crystal  symmetry  case  theory  remark  result
cubic boron phosphide (110)  -  d_slab = 7.9 Å  LDA (VWN)  doubtful: it includes the strain energy of another functional's geometry  surface energy 2.41 J m⁻²
Al3In  R-3m  Sn substituting for In, under -1.5% of biaxial strain in the (111) plane, 1 in 9  r2SCAN+rVV10  -  electronic density of states near the Fermi level (within about 0.4 eV) 0.395 states/eV per atom